With DFT-LDA, we obtain for the (10-11) surface plane of Ba2N (space group R-3m) (13.4 Å slab) an electronic DOS in a window of about ±0.2 eV centered on the Fermi energy of 0.616 states/eV per atom.
Calculations on Ti2Au2C (space group R-3m) with HISS yield an electronic DOS in a window of about ±0.2 eV centered on the Fermi energy of 0.291 states/eV per atom.
Calculations on Sr2Ag2In (space group C2/c) with r2SCAN meta-GGA yield an electronic DOS in a window of about ±0.2 eV centered on the Fermi energy of 0.598 states/eV per atom.
Calculations on the (001) surface of RuGeSi (space group P4/nmm) (16.1 Å film) with DFT (PBEsol) yield an electronic DOS in a window of about ±0.2 eV centered on the Fermi energy of 0.389 states/eV per atom.
With optB88-vdW, we obtain for the (110) surface of Ru2Al3 (space group I4/mmm) (4.3 Å film) an electronic DOS in a window of about ±0.2 eV centered on the Fermi energy of 0.948 states/eV per atom.
Calculations on MoAl4 (space group I4/m) with r²SCAN+SOC yield an electronic DOS in a window of about ±0.2 eV centered on the Fermi energy of 0.478 states/eV per atom.
Calculations on a (0001) film of Zr3In (around 10 angstroms thick, outermost indium swapped out for tin) with r2SCAN meta-GGA yield an electronic DOS in a window of about ±0.2 eV centered on the Fermi energy of 1.206 states/eV per atom.
With r2SCAN meta-GGA, we obtain for the (100) surface plane of ZrTaC2 (space group P4/nmm) (6.4 Å slab) (remark: doubtful) an electronic DOS in a window of about ±0.2 eV centered on the Fermi energy of 0.493 states/eV per atom.
With HSE12s, we obtain for the (110) surface plane of Ti2MoPd (space group Fm-3m) (6.6 Å slab) an electronic DOS in a window of about ±0.2 eV centered on the Fermi energy of 0.618 states/eV per atom.
With SCAN+rVV10, we obtain for the (10-10) surface plane of Ru5Ir (space group P-62m) (4.0 Å slab) (remark: doubtful) an electronic DOS in a window of about ±0.2 eV centered on the Fermi energy of 1.434 states/eV per atom.
With r²SCAN+rVV10, we obtain for the (10-10) surface of Ti3Cu4Ge2 (space group P-62m) (21.2 Å film) an electronic DOS in a window of about ±0.2 eV centered on the Fermi energy of 0.518 states/eV per atom.
Calculations on a (101) film of Ti4PtZn (thickness: approx. 9 Å) with r2SCAN meta-GGA yield an electronic DOS in a window of about ±0.2 eV centered on the Fermi energy of 0.936 states/eV per atom.
With HSE06 hybrid DFT, we obtain for Sc2Ag3 (space group I4/mmm) an electronic DOS in a window of about ±0.2 eV centered on the Fermi energy of 0.450 states/eV per atom.
With DFT (PBEsol), we obtain for the (11-20) surface of PtAgCu5Al (space group R3m) (4.2 Å film) (remark: doubtful) an electronic DOS in a window of about ±0.2 eV centered on the Fermi energy of 0.436 states/eV per atom.
With r2SCAN meta-GGA, we obtain for the (100) surface plane of Hf2Zn (space group I4/mmm) (8.0 Å slab) an electronic DOS in a window of about ±0.2 eV centered on the Fermi energy of 0.942 states/eV per atom.
Calculations on Au3Ag2In2 (space group C2/m) with BEEF-vdW yield an electronic DOS in a window of about ±0.2 eV centered on the Fermi energy of 0.269 states/eV per atom.
With DFT-LDA, we obtain for the (101) surface of V2MoRu3 (space group P4/mmm) (11.1 Å film) an electronic DOS in a window of about ±0.2 eV centered on the Fermi energy of 0.815 states/eV per atom, a near-EF spin polarization of 12.99 % and a maximum spin magnetic moment on a single atom of 1.516 Bohr magnetons.
With HISS, we obtain for the (110) surface plane of Sr2PdAg (space group P4/mmm) (7.9 Å slab) (remark: doubtful) an electronic DOS in a window of about ±0.2 eV centered on the Fermi energy of 0.384 states/eV per atom.
With r²SCAN+SOC, we obtain for the (100) surface plane of Zr2PtSi2 (space group Immm) (5.7 Å slab) an electronic DOS in a window of about ±0.2 eV centered on the Fermi energy of 0.665 states/eV per atom.
With DFT-LDA, we obtain for the (101) surface of Sc5Au4In (space group P4/mmm) (13.2 Å film) an electronic DOS in a window of about ±0.2 eV centered on the Fermi energy of 0.924 states/eV per atom.
Calculations on the (001) surface plane of Sc2W2C3 (space group C2/m) (5.2 Å slab) with DFT (PBEsol) yield an electronic DOS in a window of about ±0.2 eV centered on the Fermi energy of 0.629 states/eV per atom.
Calculations on the (010) surface plane of Au2ZnAl2 (space group Pmmn) (6.5 Å slab) with r²SCAN+D3(BJ) (remark: doubtful) yield an electronic DOS in a window of about ±0.2 eV centered on the Fermi energy of 0.227 states/eV per atom.
With AM05, we obtain for the (001) surface plane of ScNbGe (space group P4/nmm) (14.8 Å slab) an electronic DOS in a window of about ±0.2 eV centered on the Fermi energy of 0.877 states/eV per atom.
With N12, we obtain for the (001) surface plane of NiSbTe (space group P2_13) (9.4 Å slab) an electronic DOS in a window of about ±0.2 eV centered on the Fermi energy of 0.476 states/eV per atom.
With HISS, we obtain for a (0001) film of Ti4In3 (t_film ≈ 12 Å, surface ∥ parent {0001}_hex) an electronic DOS in a window of about ±0.2 eV centered on the Fermi energy of 0.498 states/eV per atom.
Calculations on the (001) surface plane of Pd3Ag2Sn (space group P2/m) (13.9 Å slab) with DFT (PBEsol) yield an electronic DOS in a window of about ±0.2 eV centered on the Fermi energy of 0.366 states/eV per atom.
With rMS-RPBEl, we obtain for the (100) surface plane of NbMoO4 (space group I-4m2) (7.9 Å slab) an electronic DOS in a window of about ±0.2 eV centered on the Fermi energy of 0.226 states/eV per atom.
With DFT (PBEsol), we obtain for Zr2NbCN2 (space group P-3m1) an electronic DOS in a window of about ±0.2 eV centered on the Fermi energy of 0.307 states/eV per atom, a polycrystalline shear modulus in the Voigt-Reuss-Hill approximation of 174.2 GPa, a Young's modulus E in the Hill approximation of 432.4 GPa, a C11 of 498.1 GPa, a C12 of 151.2 GPa and a C13 of 184.6 GPa.
With DFT (PBEsol), we obtain for the (100) surface plane of CaFeO3 (space group Pnma) (7.9 Å slab) an electronic DOS in a window of about ±0.2 eV centered on the Fermi energy of 0.304 states/eV per atom, a near-EF spin polarization of -50.33 % and a maximum spin magnetic moment on a single atom of 2.632 Bohr magnetons.
With DFT-LDA, we obtain for the (010) surface of VMo2 (space group Cmcm) (19.5 Å film) (remark: doubtful: the k-mesh, or the interpolation on it, may be too coarse) an electronic DOS in a window of about ±0.2 eV centered on the Fermi energy of 0.695 states/eV per atom.
Calculations on the (100) surface plane of LaRh2P2 (space group P4/nmm) (8.3 Å slab) with r²SCAN+SOC yield an electronic DOS in a window of about ±0.2 eV centered on the Fermi energy of 0.382 states/eV per atom.
Calculations on the (001) surface of VCr2Pt8 (space group Immm) (5.8 Å film) with HSE06 hybrid DFT yield an electronic DOS in a window of about ±0.2 eV centered on the Fermi energy of 0.383 states/eV per atom, a near-EF spin polarization of 24.21 % and a maximum spin magnetic moment on a single atom of 3.614 Bohr magnetons.